Calculated properties

## orthorhombic Hg3Ra5Sb [Cmmm], nonmagnetic calculation
r2SCAN+D4 results
mass density: 8.06 g/cm3
Fermi-level density of states: 0.589 per eV per atom

## orthorhombic IrSc3O [Cmcm]
DFT (r2SCAN) results
average volume per atom: 16 Å^3/atom

## monoclinic TiW2O13P2 [P21]
r2SCAN+U results
B0: 63 GPa

## cubic ZnZr3 [Pm-3n]
DFT (r2SCAN) results
E_f: -0.1 eV atom⁻¹

## orthorhombic Ru2TiO6 [Cmmm], (010) surface plane
DFT (r2SCAN) results
E_surf: 1.0 J/m2

## triclinic TcW7Mg23AgO48 [P1]
r2SCANh results
total magnetic moment per atom: 0.0 Bohr magnetons per atom

## monoclinic TaNiLaSrO6 [Pc]
r2SCAN+U results
mass density: 7.40 g/cm3
energy above the lowest-energy combination of other phases: -6 meV per atom

## cubic MoNaCsO4 [F-43m], (111) surface plane
r2SCAN+rVV10 results
remark: perhaps lowered by a distortion
E_surf: 0.3 J/m2